First-principles data

| Formula | System | Theory | Remark | ¹⁷O NMR quadrupolar coupling parameter C_Q [MHz] | Quadrupolar asymmetry parameter ηQ |
|---|---|---|---|---|---|
| amorphous InGaZnO4 of low density (4.75 g/cm³) | O atom (bonded to 2 Ga and 1 Zn; 2.37 Å from the defect) at interstitial H (charge +1; as a hydroxyl; nearest metals In at 2.8 Å, In at 2.8 Å, Ga at 2.8 Å, In at 2.9 Å and Ga at 2.9 Å) | r²SCAN | such values missed their lab check; a learned potential made the glass | 5.20 | 0.35 |